Simulation summary

[rev-vdW-DF2] Cl dissociation step Mo((CH3)3CN)2Cl2* → Mo((CH3)3CN)2Cl* + Cl* on molybdenum(110) at an Zn precoverage of 14.3 nm⁻², 1.75 nm² cell: Mo-Cl distance in the transition state (breaking bond) = 2.98 Å, magnitude of the transition state's imaginary frequency (rigid slab) = 34 cm-1, net Bader charge on the adsorbate in the transition state = -0.86 e, zero-point correction to the forward barrier = 0.00 eV